At the HSE06 (partly with r2SCAN force constants) + T-matrix and Boltzmann transport level, La on Si's site in 3C-SiC (F-43m) (neutral, 1 unpaired electron, 1e20 defects/cm³) (remark: the same calculation in r2SCAN missed its lab check; leaves out scattering by the defect's spin or reorientation; may not be converged in the phonon mesh; from a small supercell, whose images affect the defect strongly) shows a relative lowering of the 300 K lattice thermal conductivity of 71 % and an increase in thermal resistivity at 300 K of 4.5 m K/kW.